Calculated properties

InGa2Al2P3Sb2 (C2)
functional: HSE06 hybrid DFT
average distance from In to its 4 nearest neighbors: 2.608 Å
average distance from Ga to its 4 nearest neighbors: 2.490 Å

InGaAl2B2As6 (Pm)
functional: HSE06 hybrid DFT
average distance from In to its 4 nearest neighbors: 2.544 Å
average distance from Ga to its 4 nearest neighbors: 2.410 Å

InSnAu4Sb2Bi4 (Pm)
functional: DFT (PBEsol)
average distance from In to its 4 nearest neighbors: 2.866 Å
average distance from Sn to its 4 nearest neighbors: 2.873 Å

In6PAs5 (Cm)
functional: r2SCAN meta-GGA
average distance from In to its 4 nearest neighbors: 2.630 Å

In3Ga3P2As4 (Pm)
functional: r2SCAN meta-GGA
average distance from In to its 4 nearest neighbors: 2.590 Å
average distance from Ga to its 4 nearest neighbors: 2.452 Å

ordered InTe0.25Se0.5S0.25 (Pm)
functional: r2SCAN+D3(BJ)
average distance from In to its 4 nearest neighbors: 2.696 Å

AlInGa4Te3S3 (Cm)
functional: HSE06+D3
average distance from In to its 4 nearest neighbors: 2.736 Å
average distance from Al to its 4 nearest neighbors: 2.366 Å

ordered HgAl2.5In1.5Sb4Te (Pm)
functional: r2SCAN meta-GGA
average distance from In to its 4 nearest neighbors: 2.816 Å
average distance from Al to its 4 nearest neighbors: 2.694 Å